interstitial H near the GeO<sub>2</sub>/Ge(110) interface (amorphous GeO<sub>2</sub> layer, 1.3 Å away from interface 2, bonded to 1 oxygen atom(s) when the charge is +1 and 1 when it is -1) was studied in TASK (remark: one site in one model; a metastable level in HSE06; its rebonding leaves an atom further out short of a bond; the H stays a proton, with its electrons on the stack's own atoms; its depth differs with its charge; the same calculation in HSE06 missed its lab check), where its thermodynamic transition level ε(0/-1) relative to the Ge valence band maximum equals 0.70 eV.

near-interfacial oxygen vacancy in the HfO<sub>2</sub>/Ge(001) system (depth 0.4 Å into a-HfO<sub>2</sub> above interface 1, the upper Ge(001) face) was studied in HISS (remark: one site in one model; a metastable level in HSE06; a nearby site is lower; a lower state of another sort isn't counted; includes a wider rearrangement of the stack; the carrier is trapped on other atoms nearby; a lower structure may be missing; a broken-symmetry spin state; the same calculation in HSE06 missed its lab check), where its thermodynamic transition level ε(+2/+1) relative to the Ge valence band maximum equals 0.13 eV.